Task: estimate the r2SCAN result for a Zn atom (bonded to 4 O at 1.84 to 2.09 Å) in amorphous Ga-Zn-O with Ga:Zn = 1:5 (defect-free, quenched sample 5) (remark: such values missed their lab check; a learned potential made the glass).
Answer: ⁶⁷Zn quadrupole coupling C_Q (eQV_zz/h) -29.2 MHz and η (EFG) 0.87